1. Zr2CuAu3In2 (space group P-4m2): HSE06 hybrid DFT (remark: with spin-orbit coupling) E_compound − E_competing phases 40 meV/atom
2. monoclinic Mo1 N15 Ta8 (space group C2/m, No. 12): r2SCAN meta-GGA bulk modulus K 251 GPa